CdZn₄O₅ (space group I4̄m2, #119) was studied in r²SCAN, where its mean atomic volume equals 13 A^3/atom.